Calculated properties

When gaseous MoO2F2 (name: difluorodioxomolybdenum) is calculated with G0W0@ωB97X-D3(BJ)//ωB97X-D3(BJ) (remark: not checked against measurements), the binding energy of occupied level 7 (counted from the highest, with levels of like energy grouped) is 16.9 eV, the binding energy of occupied level 8 (counted from the highest, with levels of like energy grouped) is 17.5 eV, the binding energy of occupied level 9 (counted from the highest, with levels of like energy grouped) is 29.5 eV and the binding energy of occupied level 10 (counted from the highest, with levels of like energy grouped) is 37.0 eV.
We ran G0W0@ωB97X-D3(BJ)//ωB97X-D3(BJ) on gaseous PtMe(cod) (name: (1,5-cyclooctadiene)(methyl)platinum) (remark: not checked against measurements) and found that its binding energy of occupied level 7 (counted from the highest, with levels of like energy grouped) is 9.1 eV, its binding energy of occupied level 8 (counted from the highest, with levels of like energy grouped) is 10.5 eV, its binding energy of occupied level 9 (counted from the highest, with levels of like energy grouped) is 11.1 eV, its binding energy of occupied level 10 (counted from the highest, with levels of like energy grouped) is 11.3 eV, its binding energy of occupied level 11 (counted from the highest, with levels of like energy grouped) is 11.8 eV and its binding energy of occupied level 12 (counted from the highest, with levels of like energy grouped) is 12.7 eV.
When gaseous BMe3(PH3) (name: trimethyl(phosphine)boron) is calculated with G0W0@ωB97X-D3(BJ)//ωB97X-D3(BJ), the binding energy of occupied level 7 (counted from the highest, with levels of like energy grouped) is 15.1 eV and the binding energy of occupied level 8 (counted from the highest, with levels of like energy grouped) is 15.4 eV.
We ran G0W0@ωB97X-D3(BJ)//ωB97X-D3(BJ) on gaseous ReOCl (name: chlorooxorhenium) (remark: not checked against measurements) and found that its binding energy of occupied level 7 (counted from the highest, with levels of like energy grouped) is 12.9 eV, its binding energy of occupied level 8 (counted from the highest, with levels of like energy grouped) is 13.2 eV, its binding energy of occupied level 9 (counted from the highest, with levels of like energy grouped) is 13.6 eV, its binding energy of occupied level 10 (counted from the highest, with levels of like energy grouped) is 14.2 eV, its binding energy of occupied level 11 (counted from the highest, with levels of like energy grouped) is 14.6 eV and its binding energy of occupied level 12 (counted from the highest, with levels of like energy grouped) is 15.3 eV.
We ran G0W0@ωB97X-D3(BJ)//ωB97X-D3(BJ) on gaseous AlH(OiPr) (name: hydrido(isopropoxo)aluminium) (remark: not checked against measurements) and found that its binding energy of occupied level 7 (counted from the highest, with levels of like energy grouped) is 12.9 eV, its binding energy of occupied level 8 (counted from the highest, with levels of like energy grouped) is 13.2 eV, its binding energy of occupied level 9 (counted from the highest, with levels of like energy grouped) is 13.8 eV, its binding energy of occupied level 10 (counted from the highest, with levels of like energy grouped) is 13.9 eV, its binding energy of occupied level 11 (counted from the highest, with levels of like energy grouped) is 14.9 eV and its binding energy of occupied level 12 (counted from the highest, with levels of like energy grouped) is 15.5 eV.
We ran G0W0@ωB97X-D3(BJ)//ωB97X-D3(BJ) on gaseous AsH(NMe2) (name: (dimethylamido)hydridoarsenic) (remark: not checked against measurements) and found that its binding energy of occupied level 7 (counted from the highest, with levels of like energy grouped) is 13.6 eV, its binding energy of occupied level 8 (counted from the highest, with levels of like energy grouped) is 14.2 eV, its binding energy of occupied level 9 (counted from the highest, with levels of like energy grouped) is 15.5 eV, its binding energy of occupied level 10 (counted from the highest, with levels of like energy grouped) is 15.8 eV, its binding energy of occupied level 11 (counted from the highest, with levels of like energy grouped) is 15.8 eV and its binding energy of occupied level 12 (counted from the highest, with levels of like energy grouped) is 18.4 eV.
When gaseous CoH (name: cobalt monohydride) is calculated with G0W0@ωB97X-D3(BJ)//ωB97X-D3(BJ) (remark: not checked against measurements), the binding energy of occupied level 7 (counted from the highest, with levels of like energy grouped) is 11.4 eV.
We ran G0W0@ωB97X-D3(BJ)//ωB97X-D3(BJ) on gaseous HfEtCl (name: chloro(ethyl)hafnium) (remark: not checked against measurements; the spin-orbit correction may lower a closed shell slightly too much) and found that its binding energy of occupied level 7 (counted from the highest, with levels of like energy grouped) is 14.8 eV, its binding energy of occupied level 8 (counted from the highest, with levels of like energy grouped) is 15.6 eV, its binding energy of occupied level 9 (counted from the highest, with levels of like energy grouped) is 20.5 eV, its binding energy of occupied level 10 (counted from the highest, with levels of like energy grouped) is 24.2 eV and its binding energy of occupied level 11 (counted from the highest, with levels of like energy grouped) is 24.2 eV.
When gaseous AsH2(SH) (name: (sulfanyl)arsine) is calculated with G0W0@ωB97X-D3(BJ)//ωB97X-D3(BJ) (remark: not checked against measurements), the binding energy of occupied level 7 (counted from the highest, with levels of like energy grouped) is 23.3 eV.
When gaseous LaCl2(NEt2) (name: dichloro(diethylamido)lanthanum) is calculated with G0W0@ωB97X-D3(BJ)//ωB97X-D3(BJ) (remark: not checked against measurements), the binding energy of occupied level 7 (counted from the highest, with levels of like energy grouped) is 11.6 eV, the binding energy of occupied level 8 (counted from the highest, with levels of like energy grouped) is 12.5 eV, the binding energy of occupied level 9 (counted from the highest, with levels of like energy grouped) is 12.9 eV, the binding energy of occupied level 10 (counted from the highest, with levels of like energy grouped) is 13.6 eV, the binding energy of occupied level 11 (counted from the highest, with levels of like energy grouped) is 13.9 eV and the binding energy of occupied level 12 (counted from the highest, with levels of like energy grouped) is 14.6 eV.
When gaseous CrO2Cl (name: chlorodioxochromium) is calculated with G0W0@ωB97X-D3(BJ)//ωB97X-D3(BJ) (remark: not checked against measurements), the binding energy of occupied level 7 (counted from the highest, with levels of like energy grouped) is 13.2 eV, the binding energy of occupied level 8 (counted from the highest, with levels of like energy grouped) is 13.3 eV, the binding energy of occupied level 9 (counted from the highest, with levels of like energy grouped) is 14.0 eV, the binding energy of occupied level 10 (counted from the highest, with levels of like energy grouped) is 14.3 eV, the binding energy of occupied level 11 (counted from the highest, with levels of like energy grouped) is 14.6 eV and the binding energy of occupied level 12 (counted from the highest, with levels of like energy grouped) is 14.7 eV.
When gaseous Bi(SH)2 (name: bis(sulfanyl)bismuth) is calculated with G0W0@ωB97X-D3(BJ)//ωB97X-D3(BJ) (remark: not checked against measurements), the binding energy of occupied level 7 (counted from the highest, with levels of like energy grouped) is 11.2 eV, the binding energy of occupied level 8 (counted from the highest, with levels of like energy grouped) is 13.5 eV, the binding energy of occupied level 9 (counted from the highest, with levels of like energy grouped) is 14.1 eV, the binding energy of occupied level 10 (counted from the highest, with levels of like energy grouped) is 17.7 eV, the binding energy of occupied level 11 (counted from the highest, with levels of like energy grouped) is 18.5 eV and the binding energy of occupied level 12 (counted from the highest, with levels of like energy grouped) is 21.9 eV.